HSE06@PBE predicts that the (100) surface of InGa2N3 [Cmc21] (10.0 Å film) has a calculated band gap of 2.15 eV.
DFT (PBEsol) predicts that B2 AlIr(110) surface [Pm-3m] (8.5 Å thick film) has a work function of 5.16 eV.